Computed values

[r²SCAN] Hf3N (P6322, hexagonal): reflectance at a wavelength of 450 nm = 46 %, reflectance at a wavelength of 550 nm = 44 %, reflectance at a wavelength of 633 nm = 49 %, reflectance at a wavelength of 650 nm = 50 %
[r²SCAN] Pb2HIO6 (P1): ΔHf = -0.83 eV per atom
[HSE] AuScSe2 (R-3m, rhombohedral): theoretical minimum direct energy gap = 2.22 eV, theoretical band gap in the presence of spin-orbit coupling = 1.34 eV, theoretical direct band gap with SOC = 2.07 eV
[HSE] RbIn(SeO3)2 (Pnma, orthorhombic): theoretical band-gap energy = 4.83 eV
[r²SCAN+rVV10 shifted to the HSE06 gap] LiPaBr4 (C2/m, monoclinic): refractive index nb at 589 nm = 0.93, n(589 nm) at 52° from the a axis = 1.94, principal index of refraction at λ = 589 nm with vibration direction 25° from c = 2.03
[HSE] C18H22Cl4N6O4Pt (P-1, triclinic): theoretical band-gap energy = 3.26 eV
[r²SCAN] Ca3Ag2In7 (R-3m, rhombohedral): real part ε1 of the complex permittivity for 633 nm light = -12, imaginary part of the dielectric function at 633 nm = 20
[r²SCAN+rVV10] LaY3Se4 (Pm-3m, cubic): color coordinate L* = 74, a* value = 8, b* = 38, C* = 39